Compound & Symmetry & Case & Theory & Result \\
\hline
TaSi6C5Ge2 & R3m & - & r²SCAN+rVV10 & computed band gap 0.00 eV \\
BaHg & Pm-3m & -1% biaxial strain in the (001) plane & PBE+D4 & cell volume per atom 35.2 Å³ per atom \\
Na$_2$LiScF$_6$ & Fm-3m, #225 & - & PBEsol & computed band gap 6.16 eV \\
ordered In$_{0.875}$Ga$_{0.125}$As & Pm, #6 & - & LDA & shortest center-to-vertex distance in the In coordination polyhedron 2.593 angstrom; distance from indium to the furthest atom in its first coordination sphere 2.650 angstrom \\